initially unpassivated gold (100) surface with fluorine adsorbed to an areal density of 23.8 atoms/nm², reaction 1/2 F2(g) → F(surface), 1.34 nm² surface cell / r²SCAN+rVV10 (remark: this method missed its lab check; a rebuilt layer, which a real surface needn't reach) / mean reaction energy (from zero up to this coverage) -1.77 eV / mean reaction energy (from 17.8 per nm² up to this coverage) -1.53 eV
B in place of one Al atom 2.9 Å below the Al-terminated NiAl(100) surface / BEEF-vdW on rescaled rev-vdW-DF2 geometries (remark: the same calculation in rev-vdW-DF2 missed its lab check on pure metals) / segregation energy (from the like site 5.7 Å deep, negative if this site is favored) -0.12 eV
amorphous gallium zinc oxide with an atomic Ga:Zn ratio of 2:1, O atom (bonded to 2 Ga and 2 Zn; to 2 Ga and 1 Zn without the defect; 3.00 Å from the defect) at interstitial H (charge -1; as H on metal; nearest metals Ga at 1.6 Å, Ga at 2.7 Å, Zn at 2.8 Å, Zn at 3.0 Å and Ga at 3.0 Å) / r2SCAN (remark: such values missed their lab check; a learned potential made the glass; usually not the lowest form at this charge; includes a lasting rearrangement of the glass) / quadrupole coupling C_Q of ¹⁷O -2.06 MHz / field-gradient asymmetry η 0.47
alpha-Al2O3 [R-3c], Ga on Al's site next to a vacancy of Al, charge 0, spin 3/2, about C1 symmetry, nucleus: O with 4 Al at 1.86 to 2.07 Å, 4.82 Å from the atom with the most spin / HSE06 (remark: a state with opposed spins is lower; the ground state is unsure) / net p spin on the atom (in its PAW sphere) 0.124 electrons
amorphous Ga-Zn oxide (Ga:Zn = 1:1), O atom (bonded to 1 Ga and 2 Zn; 3.56 Å from the defect) at interstitial H (charge -1; as H on metal; nearest metals Zn at 1.6 Å, Ga at 2.1 Å, Ga at 2.4 Å, Zn at 3.0 Å and Zn at 3.1 Å) / LAK on r²SCAN geometries (remark: such values missed their lab check; a learned potential made the glass; usually not the lowest form at this charge) / quadrupole coupling C_Q of ¹⁷O 4.81 MHz
amorphous gallium zinc oxide with an atomic Ga:Zn ratio of 5:1, O atom (bonded to 3 Ga; 2.08 Å from the defect) at an O vacancy (charge 0; the missing O was bonded to 3 Ga; nearest metals Ga at 1.5 Å, Ga at 1.5 Å, Ga at 2.0 Å, Ga at 3.2 Å and Zn at 3.3 Å) / LAK on r²SCAN geometries (remark: such values missed their lab check; a learned potential made the glass) / quadrupole coupling C_Q of ¹⁷O 2.24 MHz
NbN [Fm-3m], in shear on (001) along [100], other stresses relaxed / PBEsol (remark: in r2SCAN the structure is unstable, or nearly so, even before it's strained) / true shear stress (at 12.2% shear strain) 7.96 GPa / true shear stress (at 14% shear strain) 7.24 GPa
F-covered GaN(0001) having three F atoms for each four uppermost Ga, top Ga atom (originally bonded to 3 N and 3 F) carrying 2 Me2amd (the surface has 2 F fewer; Me2amd = N,N'-dimethylacetamidinate), 1.40 nm² surface cell / r²SCAN+rVV10 (remark: a state may be metastable; the polar slab has an unscreened field) / Bader charge of the Ga atom 1.96 e / total Bader charge of the ligands -0.91 e / outward displacement of the Ga atom 2.97 Å / length of the Ga atom's shortest bond to the surface 1.96 Å / number of the Ga atom's remaining bonds to the surface 3